Computed values

At the PBEsol level, trigonal Cu2Al7 (space group P-31m, no. 162) (remark: doubtful) shows a room-temperature resistivity of 6 μΩ-cm.